Calculations on the (100) facet of Cu2AlBSe4 in #82 (13.4 Å film) with HISS+SOC yield a theoretical band gap of 1.65 eV.
Calculations on Sr3BiS4 in #139 with GGA-PBEsol yield a density of states within about 0.4 eV of the Fermi level of 0.189 states/eV per atom.
Calculations on PdTl2Br6 in #225 with PET-MAD-S 1.6 (machine-learned potential) yield a formation energy of -0.80 eV/atom.
With HSE, we obtain for In4AlGaP2Bi4 in #21 a theoretical band gap of 0.00 eV.
With r²SCAN, we obtain for the (110) facet of Zr2Ru3PdSi3 in #38 (3.5 Å film) a theoretical band gap of 0.00 eV.
Calculations on V2Al3 in #213 with HSE yield a theoretical band gap of 0.00 eV.
With r2SCAN+SOC, we obtain for the (110) facet of Nb5Ru3 in #123 (4.5 Å film) a density of states within about 0.2 eV of the Fermi level of 1.156 states/eV per atom.
With HSE12s, we obtain for a silver substitutional on nickel (AgNi) in Rh3Ni in #221 (1 in 8) (remark: doubtful) a net spin moment of the cell of 40.05 μB.
With LDA, we obtain for the (100) surface of MoPd2 in Cmcm (16.4 Å film) (remark: doubtful: it includes the strain energy of another functional's geometry) a surface energy of 2.78 J/m2.
Calculations on a neutral missing zinc atom (VZn) in YRh2Zn3 in #191 (36-atom cell) with GGA-PBEsol yield a density of states within about 0.4 eV of the Fermi level of 0.676 states/eV per atom.
With r²SCAN, we obtain for CaNbBi2O8 in #65 a lattice constant a of 6.919 Å, a lattice constant b of 7.103 Å, a lattice constant c of 6.763 Å, a density of 6.783 g/cm³, a mean distance to the nearest neighbour of 2.067 Å and a shortest distance between two atoms of 1.962 Å.
With r²SCAN, we obtain for the (11-20) facet of CoCu2 in #187 (4.9 Å film) a work function of 4.42 eV.
Calculations on the (100) facet of CoPt8 in #139 (4.1 Å film) with GGA-PBEsol yield a magnetic moment of 0.68 μB/atom.
Calculations on a bismuth substitutional on platinum (BiPt) (site 3 of 3) in tetragonal Pt3Al in #127 (1 in 24) with r²SCAN (remark: doubtful: a label or description may not fit the structure that was computed) yield a mean distance from the doped site to its 12 nearest neighbours of 2.883 Å.
Calculations on a neutral scandium-on-iridium antisite defect (ScIr) (site 3 of 3) in Sc6Ir5Pt in #65 (36-atom cell, from the pure elements) with HSE (remark: doubtful: it includes the strain energy of another functional's geometry) yield a formation energy of 2.53 eV.
Calculations on AlGaTe5 in #36 with r2SCAN+rVV10 yield a theoretical band gap of 1.02 eV.